{"compound": "cyclo[CH2CHCHCHCHCHCHCH]* + * → cyclo[CCHCH2CHCHCHCHCH]* + H* over Rh(100)", "method": "harmonic transition-state theory on rev-vdW-DF2", "remark": "this method missed its lab check on barriers", "log10 of the forward rate coefficient in s⁻¹ at 200 °C": 7.5, "log10 of the forward rate coefficient in s⁻¹ at 300 °C": 8.5, "log10 of the forward rate coefficient in s⁻¹ at 400 °C": 9.2, "log10 of the reverse rate constant in s⁻¹ at 300 °C, per site at unit coverages": 8.9}
{"compound": "reaction Mo((CH3)3CN)2Cl2* + H* → Mo((CH3)3CN)2Cl* + HCl* on Mo(110) precovered with 11.4 H per nm²", "system": "cell cross-section 1.75 nm^2", "method": "harmonic transition-state theory on RPBE//rev-vdW-DF2", "remark": "only an estimate, as no saddle converged; may be too fast, as any rise to the separated fragments isn't counted", "log10 k_fwd (s⁻¹ per site, unit coverages) at 200 °C": -12.6, "log10 k_fwd (s⁻¹ per site, unit coverages) at 300 °C": -7.8, "log10 k_fwd (s⁻¹ per site, unit coverages) at 400 °C": -4.4}